First-principles data

gaseous WH2F2⁻, quartet, anion of: difluorodihydridotungsten by B2GP-PLYP-D3(BJ)//ωB97X-D3(BJ) (remark: a ground state's spin is unsure) => electronic energy difference E(doublet) − E(quartet) 0.10 eV
gaseous Mo(allyl)2⁻, quartet, anion of: bis(allyl)molybdenum by B2GP-PLYP-D3(BJ)//ωB97X-D3(BJ) (remark: a ground state's spin is unsure) => electronic energy difference E(doublet) − E(quartet) -0.05 eV